Calculated properties

TiRuRhPt (Pmmm)
functional: r2SCAN
NN Rh–Pt separation: 2.70 Å
NN Ti–Ru separation: 2.70 Å

CaInMo<sub>2</sub>O<sub>8</sub> (I-4)
functional: r2SCAN+U
average partial charge on calcium by Bader partitioning: 1.64 e
average partial charge on indium by Bader partitioning: 2.04 e
average partial charge on molybdenum by Bader partitioning: 2.69 e
average partial charge on oxygen by Bader partitioning: -1.13 e

CuAu<sub>3</sub>Te<sub>2</sub> (R-3m)
functional: HSE06
calculated E<sub>gap</sub>: 1.47 eV

RbTl<sub>2</sub>VF<sub>6</sub> (P2<sub>1</sub>/c)
functional: r2SCAN+U
net magnetic moment μ: 0.20 μ_B/atom

C<sub>10</sub>H<sub>6</sub>Br<sub>2</sub>O<sub>2</sub>S<sub>3</sub> (P-1)
functional: r2SCAN+rVV10
avg. Bader vol. (C): 10.1 Å³
avg. Bader vol. (H): 6.0 Å³
avg. Bader vol. (O): 18.3 Å³
avg. Bader vol. (S): 18.7 Å³
avg. Bader vol. (Br): 35.2 Å³

KVCl<sub>5</sub> (Imm2)
functional: r2SCAN+U+rVV10
electron density-of-states effective mass: 12 m_0
conduction-band effective DOS at 300 K: 9.8e+20 cm⁻³
separation between the lowest conduction band and the next one of the same spin: 0.16 eV
ΔE from CBM to opposite-spin CBM: 0.76 eV
hole mass: 9.4 m_0
hole density-of-states effective mass: 8.0 m_0

osmium trioxide difluoride (OsO<sub>3</sub>F<sub>2</sub>) (P2<sub>1</sub>/c)
functional: r2SCAN+rVV10
bulk elastic modulus: 24 GPa

ScIrCuAl (F-43m)
functional: r2SCAN
CIE L*: 68
colour parameter a*: 10
CIELAB b* (+ yellow, − blue): -2
C*: 10